| crystal | system | method | remark | quadrupole coupling C_Q of ⁶⁷Zn [MHz] | field-gradient asymmetry η |
|---|---|---|---|---|---|
| InGaZnO<sub>4</sub> (amorphous, quench rate = 270 K/ps) | Zn atom (with a share of the trapped electrons; neighbours O at 1.89 and 1.94 Å; nearest metal Ga at 2.54 Å; 1.62 Å from the defect) at an O vacancy (charge 0; the missing O was bonded to 2 Ga and 1 Zn; nearest metals Zn at 1.6 Å, Ga at 1.8 Å, Ga at 1.8 Å, Zn at 3.2 Å and In at 3.4 Å) | DFT-r2SCAN | such values missed their lab check; a learned potential made the glass | 41.0 | 0.32 |